Simulation summary

CsCl-type TiRe, (110) facet
functional: r²SCAN
workfunction: 4.73 eV

YScO3 [Pnma]
functional: r²SCAN
calculated smallest direct band-gap energy E_g,dir: 5.06 eV

La2NiO4 [#138]
functional: HSE06
formation enthalpy: -2.92 eV per atom

AcNiC2 [#76], (113) facet, non-spin-polarized
functional: r²SCAN
E_surf: 0.90 J m⁻²

Pb6Sc7Hf8N12 [#12], (001) facet
functional: r²SCAN
E_surf: 0.13 J m⁻²

Sr3MgZnAs2Se2 [#160], start: r²SCAN
functional: GW (G0W0 from r2SCAN)
calculated bandgap energy: 2.09 eV

NaSrP [#189]
functional: HSE06
calculated bandgap energy: 2.04 eV

TcB3O8 [#19]
functional: r2SCANh
formation enthalpy: -2.06 eV per atom

zircon-type calcium chromate
functional: HSE06
calculated bandgap energy: 3.70 eV

AlZr2Ti2TaN6 [C2/m]
functional: r²SCAN
calculated density: 7.63 g cm⁻³
decomposition energy (negative if stable): 179 meV per atom
cohesive energy: 6.70 eV per atom
D(E_F): 0.28 per eV per atom

Ag8NbP7N16 [C2], (112) surface
functional: r²SCAN
remark: may be polar
E_surf: 1.47 J m⁻²

WNiPt [#15]
functional: r²SCAN
minimum directional plasma frequency: 2.56 eV
plasma frequency maximized over polarization directions: 5.71 eV
a-axis plasma frequency: 5.18 eV
plasma energy along the b direction: 2.56 eV
ħω_p,c: 4.88 eV
root-mean-square Fermi speed ⟨v_F²⟩^(1/2): 4.08 10⁵ m/s

LiCuZnSiS4 [#113]
functional: HSE06
net magnetization: 0.00 μ_B/atom

K2Ti5N7 [#166]
functional: r²SCAN
remark: with most of the surface rearranged
⟨γ⟩_Wulff: 0.88 J m⁻²
relative area of the most exposed facet family in the Wulff construction: 64 %
flatness of the equilibrium crystal habit: 1.58
Wulff shape elongation: 1
Wadell sphericity of the Wulff polyhedron: 0.82
formation energy of a 5 nm nanoparticle: -1.388 eV per atom

B-type promethium sesquioxide
functional: r²SCAN
remark: 4f moments left out
net magnetization: 0.00 μ_B/atom

Pa3GeSe2 [#71]
functional: r2SCAN+D4
atomic volume: 23.9 Å³ per atom

SrPa2O6 [#71], (031) facet
functional: r²SCAN
ionization potential (IP): 6.30 eV

LuCuO2 [#166]
functional: r²SCAN
incompressibility: 136 GPa

LiLaMo6Se6S2 [#1]
functional: a fit to the RPA's screening (on r2SCAN's bands)
screening wave vector: 1.35 Å⁻¹

Ca4GdO4N [#87]
functional: r²SCAN
calculated density: 4.61 g cm⁻³
decomposition energy (negative if stable): 47 meV per atom
cohesive energy: 5.73 eV per atom

NaCdInI4 [#62]
functional: the study of doping limits (r2SCAN, against HSE06's band edges)
lowest Fermi level attainable by p-type doping, referenced to the VBM: 0.87 eV
depth of the n-type pinning level below the bottom of the conduction band: 1.08 eV
lesser of the p-type doping limit above E_V and the n-type doping limit below E_C: 0.87 eV

Gd3CuO6 [#2]
functional: r2SCAN+U
formation enthalpy: -3.02 eV per atom

MoTe5O18 [#7]
functional: HSE06
calculated bandgap energy: 3.08 eV

NaCaP [F-43m]
functional: r²SCAN
shear modulus G: 26 GPa
Young modulus: 65 GPa